DFT results

formula  case  theory  shortest bond from adsorbate In to surface W [Å]
TMIn adsorbed on the clean W(110) surface  coverage 0.88 per nm², reacted: split into InCH3 (on W) and 2 × CH3 (on W), 2 In-C bonds opened  vdW-DF2  2.79